Simulation summary

[LDA] rhombohedral copper gallium oxide (CuGaO₂) (space group R3m), 2D sheet, 1L (remark: doubtful): work function Φ = 5.20 eV
[GGA-PBEsol] trigonal GeSiCSn (space group P3m1), neutral Sn vacancy (V_Sn), 36-site supercell: avg. 1NN radial relaxation around the defect (+ outward, − inward) = 0.328 Å, max. displacement of host atoms = 0.458 Å
[GGA-PBEsol] trigonal Ge₅Si₇ (space group P3m1), Al-for-Ge substitution (Al_Ge) (site 5 of 5), x_Al = 5% (remark: doubtful: the moment doesn't fit the electron count, so bands are partly filled on this k-mesh): calculated HOMO-LUMO gap = 0.000 eV
[GGA-PBEsol] Ni3Al4 (space group C2/m), (110) surface, 7.2 Å film: DOS within ~0.2 eV of EF = 0.481 states/eV per atom